Within RPBE on r2SCAN geometries, Co diffusion by exchange with a vacancy in Nb1 Si2 in #180 (substitutional on the Si site, paired with a Si vacancy, chemical potentials limited by the elemental phases or spontaneous vacancy formation, competing compounds neglected) (remark: the same calculation in r2SCAN missed its lab check; diffusion in real samples may be far faster) is found to have an activation energy of diffusion with equilibrium vacancies (Nb-rich) of 2.02 eV and an activation energy of diffusion with equilibrium vacancies (Si-rich) of 2.81 eV. Ca on Al's site next to Hf on Al's site in alpha-Al2O3 in R-3c (charge -1, spin 1/2, about C3 symmetry, nucleus: Al with 6 O at 1.85 to 1.98 Å, 5.12 Å from the atom with the most spin, mean of 3 alike) was studied in PBEsol on HSE06 geometries, where its quadrupole coupling eQVzz/h of ²⁷Al equals 2.19 MHz and its net spin on the atom (in its Voronoi cell) equals 0.001 electrons. Within ωB97M-V/SMD//B3LYP-D4, the second transition state in the aqueous cleavage of the In-P bond of In(OH)2(H2O)-PH2 (a cluster model of InP) by water (1 further explicit water, in pure water, hydrolysis; at this point: In-P breaks) is found to have a In-P Wiberg bond order (bond to the leaving group) of 0.20 and an intrinsic atomic orbital charge on the leaving P of 0.11 e. Within transition-state theory on PBEsol with r2SCAN+rVV10's prefactor, a S monomer on Pt(100) (remark: the same calculation in r2SCAN+rVV10 missed its lab check on barriers) is found to have a rate per path of hopping in the easiest direction (25 °C) of 1.9e-05 s⁻¹, a rate per path of hopping in the easiest direction (100 °C) of 0.058 s⁻¹, a rate per path of hopping in the easiest direction (250 °C) of 540 s⁻¹ and a rate per path of hopping in the easiest direction (400 °C) of 85000 s⁻¹. Within PBEsol ΔSCF on r2SCAN+rVV10 geometries, a Si atom (bonded to 2 N and 2 C) of intact adsorbed SiMe2(NMe2)2 on bare MgO(100) (coverage 0.71 per nm²) (remark: its lab check passed, but had no case like this) is found to have a core-level Si 2p3/2 binding energy (from the vacuum level of the adsorbate-free surface, calibrated to one measured line) of 106.18 eV. Within r2SCAN meta-GGA, an unsupported 1.17-nm-thick nanosheet with (001) faces, made of As1 Ta1 in #109 (asymmetric slab of 8 atomic layers, ordered N adlayer (8.4 atoms/nm²) on the Ta-terminated top surface, 300 K, transport along the higher-conductivity in-plane <100> direction) (remark: not checked against measurements) is found to have a ballistic conductance per width (Fermi level shifted by -0.2 eV) of 6.70 G₀/nm, a ballistic conductance per width (Fermi level shifted by -0.1 eV) of 7.01 G₀/nm, a ballistic conductance per width (Fermi level shifted by +0.1 eV) of 4.07 G₀/nm and a ballistic conductance per width (Fermi level shifted by +0.2 eV) of 3.31 G₀/nm. Within r2SCAN-D4//ωB97X-D3(BJ), Sb(N(CH3)2)3(g) + H(g) → Sb(CH3NCH2)(N(CH3)2)2(g) + H2(g) (remark: the same calculation in ωB97M-V missed its lab check on activation energies) is found to have an activation enthalpy at 298 K (from separated reactants, doublet path) of -23.1 kJ/mol. A neutral In atom on Ge's site in hydrogen-passivated germanium (001) surface with 2×1 periodicity (A = 1.28 nm² per surface cell) was studied in rev-vdW-DF2//r2SCAN+rVV10 (remark: r2SCAN+rVV10 missed its lab check), where its segregation energy from the ninth atomic layer to the sixth atomic layer (negative if favourable) equals 0.00 eV and its segregation energy from the ninth atomic layer to the top atomic layer, with that site's H gone to the gas as ½ H2 (negative if favourable) equals -0.05 eV. Within transition-state theory on r2SCAN+rVV10, the reaction Si-O + CH3OH → Si-OCH3 + H-O of one molecule with one Si-O bond in organosilicate glass (SiCOH) with CH3/Si = 1 (Si22C22O33H66 model) (attack at the Si of one SiO3C1 unit, 1.64 Å bond picked for low saddle-point energy, leaving O shared by 2 Si with a bridging angle of 127°) (remark: not checked against measurements; the glass is a bond-switching model; may be several orders of magnitude too high; no tunnelling or back reaction) is found to have a log10 of the rate constant in s⁻¹ (once the molecule is beside the bond, 25 °C) of -13.8 and a log10 of the rate per bond in s⁻¹ (in equilibrium with the gas at 1 bar, 25 °C) of -13.8. Within rev-vdW-DF2, the sublimation Zn4(OCH2tBu)4(Et)4(s) → Zn4(OCH2tBu)4(Et)4(g) (molecular crystal, sp. gr. P42/n, Z(primitive) = 2) (remark: this method missed its lab check on differences between like compounds) is found to have a change in zero-point energy on sublimation of -1.1 kJ/mol. Within r2SCAN with half a core hole, an O atom (of a hydroxyl; neighbours In at 2.32 Å (which has 6 O), In at 2.34 Å (5 O), In at 2.35 Å (6 O); H at 0.989 Å; 0.99 Å from the defect) at interstitial H (charge +1; as a hydroxyl; nearest metals In at 2.7 Å, Zn at 2.9 Å, In at 3.0 Å, Zn at 3.0 Å and In at 3.0 Å) in amorphous In-Ga-Zn oxide (In:Ga:Zn = 2:2:1) (remark: such values missed their lab check; a learned potential made the glass; includes a lasting rearrangement of the glass) is found to have a shift of the onset of the O K-edge absorption (relative to the same atom without the defect) of 1.27 eV and a shift of the centroid of the O K-edge absorption (relative to the same atom without the defect) of 1.37 eV. A Zn atom (bonded to 4 O; 3.75 Å from the defect) at an O vacancy holding one H (charge +1; as H on metal; the missing O was bonded to 2 In and 1 Zn; nearest metals Zn at 1.8 Å, In at 2.0 Å, In at 2.3 Å, In at 3.2 Å and Zn at 3.5 Å) in amorphous In-Zn oxide (In:Zn = 1:2) was studied in r2SCAN meta-GGA (remark: such values missed their lab check; a learned potential made the glass), where its quadrupole coupling C_Q of ⁶⁷Zn equals 19.0 MHz and its field-gradient asymmetry η equals 0.19. a V_O–H pair near the orthorhombic Hf0.5Zr0.5O2(100)/amorphous SiO2 heterointerface (d = 1.8 Å from interface 1, in the o-Hf0.5Zr0.5O2 region) was studied in HSE06 hybrid DFT (remark: one site in one model; the defect moves or rebonds away from this site; the passivant doesn't stay bonded at the defect; a nearby site is lower; a lower state of another sort isn't counted; includes a wider rearrangement of the stack; its depth differs with its charge; not checked against measurements), where its binding energy (positive if bound) relative to a free H atom (Fermi level at the VBM of orthorhombic Hf0.5Zr0.5O2) equals 4.66 eV and its binding energy (positive if bound) relative to a free H atom (Fermi level at mid-gap of orthorhombic Hf0.5Zr0.5O2) equals 1.88 eV. Within rev-vdW-DF2, the reaction IrCp(CO)2* + H* → Ir(CO)2* + CpH* on Ir(211) precovered with 5.5 H per nm² (in-plane cell area 1.82 nm²) (remark: this method missed its lab check on clean surfaces' barriers; an adsorbate's ring lies on the surface, and has nearly left its metal; the barrier may be too low, as DFT didn't follow the whole path; only an estimate, as no saddle converged) is found to have an activation barrier from the separately adsorbed reactants of 1.07 eV. F on the O site complexed with F on the O site in rutile (TiO2) (charge 0, spin 1, about C2 symmetry, nucleus: O with 3 Ti at 1.87 to 2.02 Å, 2.02 Å from the atom with the most spin, mean of 2 alike) was studied in DD-PBE0 on HSE06 geometries (remark: the sign means little, as η is near 1), where its quadrupole coupling eQVzz/h of ¹⁷O equals 1.17 MHz. a regular Si-Ge bond near the interface of SiO2 on Ge(001) (0.2 Å into the amorphous SiO2 from interface 2, total charge 0, reaction: Si-Ge + HF → Si-F + H-Ge) was studied in r2SCAN + harmonic transition-state theory (remark: one path at one site in one model; an end point may not be fully relaxed; only H's modes are counted; no tunnelling; not checked against measurements), where its kinetic isotope effect on the reverse rate, hydrogen over deuterium (at 125 °C) equals 2.0 and its kinetic isotope effect on the reverse rate, hydrogen over deuterium (at 400 °C) equals 1.7. initially bare tetragonal SrTiO3(001), SrO-ended, after replacing 9.9 O per nm² by S (surface area of 1.21 nm² per cell) was studied in r2SCAN+rVV10 (remark: the slab may be too thin; this coverage is unstable against its neighbours, or a lower structure was missed), where its shift of the vacuum level from the unmodified surface (against the potential deep in the slab) equals 3.29 eV. Within r2SCAN on r2SCAN+rVV10 geometries, an O atom (bonded to C and Si, and to Cu of the surface; one of 2 alike) of intact adsorbed SiMe(OMe)3 on uncovered (111) face of copper (surface coverage 1.14 nm⁻²) is found to have a Bader charge of O (ground state) of -1.38 e. Within r2SCAN+rVV10, an O atom (bonded to C; one of 5 alike) of intact adsorbed W(CO)6 on fluorinated monoclinic HfO2(-111), with 18.3 F per nm² (coverage 0.76 per nm²) (remark: the surface is metastable, as it has a lower form; a bond of the surface opens) is found to have a bond length O-C of 1.14 Å and a height above the adsorbate-free surface's top heavy atom of 4.4 Å. Sc/P co-doped tetragonal Hf0.5Zr0.5O2 (P42/nmc) with 6.25% Sc and 6.25% P on the cation sites (0 GPa, Hf14Zr14Sc2P2O64 quasirandom supercell, single configuration) was studied in r2SCAN+rVV10 (remark: this method missed its lab check; the tetragonal cell is distorted, and is tetragonal only on average), where its energy relative to the polar Pca21 phase equals -89.4 meV per formula unit. Within HSE06 on r2SCAN geometries, an O atom (bonded to 2 In and 2 Ga; 2.91 Å from the defect) at an O vacancy holding two H (charge +2; as one H on metal and a hydroxyl; the missing O was bonded to 4 In; nearest metals In at 2.1 Å, In at 2.2 Å, In at 2.5 Å, In at 2.6 Å and Ga at 3.6 Å) in amorphous indium-gallium oxide (2:1 In:Ga) (remark: such values missed their lab check; a learned potential made the glass) is found to have a quadrupole coupling C_Q of ¹⁷O of 3.33 MHz. Within r2SCAN-D4//ωB97X-D3(BJ), the gas-phase dissociative electron attachment e⁻ + Y(NH2)(NEtMe)2 → Y(NH2)(NEtMe) + NEtMe⁻ (remark: not checked against measurements) is found to have a thermochemical threshold energy at 0 K of 2.80 eV. Within r2SCAN+rVV10, rearranged clean β-Si3N4(0001) + 12.0 Cl(ads) per nm² (surface area of 1.50 nm² per cell) (remark: a rebuilt layer, which a real surface needn't reach; from a provisional projection) is found to have a mean ICOHP of the intact back bonds to N before the modification (surface Si bonded to 1 Cl of the added atoms) of -7.75 eV and a mean ICOHP of the intact back bonds to N after the modification (surface Si bonded to 1 Cl of the added atoms) of -8.14 eV. Within r2SCAN ΔSCF, Al on the Y site complexed with a H interstitial defect in cubic Y2O3 in #206 (charge +1, on the Y site with 6 O at 2.25 to 2.33 Å, atom: Al with 4 O at 1.82 to 1.84 Å, part of the defect) (remark: such values missed their lab check, which had only other elements) is found to have a core-level Al 2p binding-energy shift (relative to Al on Y's site at charge 0) of 0.32 eV, an initial-state part of the Al 2p shift (relative to Al on Y's site at charge 0) of 0.32 eV and a final-state (screening) part of the Al 2p shift (relative to Al on Y's site at charge 0) of 0.00 eV. An O atom (neighbours Ga at 1.89 Å (which has 4 O), In at 2.08 Å (3 O), In at 2.17 Å (5 O); 3.21 Å from the defect) at an O vacancy holding one H (charge 0; as H on metal; the missing O was bonded to 2 In, 1 Ga and 1 Zn; nearest metals Ga at 1.8 Å, Zn at 2.0 Å, In at 2.3 Å, In at 3.6 Å and In at 3.7 Å) in amorphous InGaZnO4 generated with a cooling rate of 270 K/ps was studied in HSE06 on r2SCAN geometries (remark: not checked against measurements; a learned potential made the glass; this form is never the stable one in HSE06), where its isotropic ¹⁷O hyperfine coupling equals -70.6 MHz, its principal ¹⁷O hyperfine value (smallest in size) equals -57.5 MHz, its principal ¹⁷O hyperfine value (middle in size) equals -57.8 MHz and its principal ¹⁷O hyperfine value (largest in size) equals -96.4 MHz. Within HSE06 hybrid DFT, interstitial O near the interface of SiO2 on Si(001) under 1.5% biaxial compression (0.1 Å into the Si from interface 1, bonded to 2 Si at charge 0, bonded to 2 Si at charge -2, Fermi level at the VBM of Si, against O2 molecules) (remark: one site in one model; its rebonding leaves an atom further out short of a bond; not checked against measurements) is found to have a formation energy (charge -1) of -0.25 eV and a formation energy (charge -2) of 0.68 eV. A Cl atom (bonded to Si of the surface) of reacted SiH2Cl2 (split into ClH2Si (on C and Si) and Cl (on Si)) on bare 4H-polytype SiC(11-20) (surface coverage 0.93 nm⁻²) was studied in r2SCAN+rVV10 (remark: other products may be lower), where its bond length Cl-Si (to the surface) equals 2.08 Å and its height above the adsorbate-free surface's top heavy atom equals 1.8 Å. Within G0W0@ωB97X-D3(BJ)//ωB97X-D3(BJ), gaseous P(iPr)3 (name: triisopropylphosphine) is found to have a binding energy of occupied level 1 (counted from the highest, with levels of like energy grouped) of 8.1 eV, a binding energy of occupied level 2 (counted from the highest, with levels of like energy grouped) of 10.3 eV, a binding energy of occupied level 3 (counted from the highest, with levels of like energy grouped) of 12.0 eV, a binding energy of occupied level 4 (counted from the highest, with levels of like energy grouped) of 12.4 eV, a binding energy of occupied level 5 (counted from the highest, with levels of like energy grouped) of 13.6 eV and a binding energy of occupied level 6 (counted from the highest, with levels of like energy grouped) of 13.8 eV. Ni on the Hf site in zircon-type HfSiO4 (net spin moment: 2 μB for charge -2, 1 μB for charge -3) was studied in HSE06 hybrid DFT, where its transition level above valence band (-2/-3) equals 6.60 eV and its transition level below conduction band (-2/-3) equals 0.64 eV. Pt on the Zn site in zincite (ZnO) (charge -1, spin 1/2, about Cs symmetry, nucleus: Zn with 4 O at 1.98 to 1.99 Å, 2.85 Å from the atom with the most spin, mean of 2 alike) was studied in HSE06 hybrid DFT (remark: the isotropic part lacks core polarization), where its principal ⁶⁷Zn hyperfine value (smallest in size) equals -3.97 MHz, its principal ⁶⁷Zn hyperfine value (middle in size) equals -6.26 MHz and its principal ⁶⁷Zn hyperfine value (largest in size) equals -8.43 MHz. Within r2SCAN meta-GGA, an O atom (bonded to 3 In and 1 Zn; 3.02 Å from the defect) at interstitial H (charge -1; as H on metal; nearest metals Ga at 1.6 Å, In at 2.2 Å, Zn at 2.6 Å, Zn at 2.7 Å and Ga at 3.6 Å) in amorphous 1:1:2 indium-gallium-zinc oxide (remark: not checked against measurements; a learned potential made the glass; usually not the lowest form at this charge; includes a lasting rearrangement of the glass; without the cell's charged background, about 0.2 eV higher per unit of positive charge; with the core hole its sign may differ) is found to have an initial-state O 1s binding-energy shift (relative to its element's mean in the defect-free film) of -0.18 eV and an initial-state O 1s binding-energy shift (relative to the same atom without the defect) of -0.04 eV. Within r2SCAN with half a core hole, an O atom (neighbours Zn at 2.00 Å (which has 4 O), Zn at 2.08 Å (6 O), In at 2.11 Å (5 O), In at 2.16 Å (5 O); 2.46 Å from the defect) at an O vacancy (charge +2; the missing O was bonded to 2 In and 1 Zn; nearest metals In at 2.3 Å, Zn at 2.6 Å, Zn at 2.8 Å, In at 2.9 Å and Zn at 3.2 Å) in amorphous 2:1:2 indium-gallium-zinc oxide (remark: such values missed their lab check; a learned potential made the glass) is found to have a shift of the onset of the O K-edge absorption (relative to the same atom without the defect) of -0.71 eV and a shift of the centroid of the O K-edge absorption (relative to the same atom without the defect) of -0.49 eV.